With transition-state theory on optB88-vdW//r²SCAN+rVV10, we obtain for the reaction O-H* + Mo(NtBu)2(NMe2)2 → O-Mo(NtBu)2(NMe2)* + HNMe2 (Mo(NtBu)2(NMe2)2 = bis(tert-butylimido)bis(dimethylamido)molybdenum) at a full inhibitor layer of trimethoxy(propyl)silane (bound by Si(nPr)(OMe)3 + H* → SiC5H13O2* + CH4O; 2.8 per nm²) on amorphous SiO2 with 4.1 OH per nm² (1.45 nm² cell, gas at 10 Pa) (remark: not checked against measurements; from a constrained structure, not a true saddle; one patch of a glass that a learned potential made; the slab has a lower form; with estimated vibrations) a log10 of the surface reaction rate constant relative to the adsorbed state, k in s⁻¹, T = 250 °C of -42.8.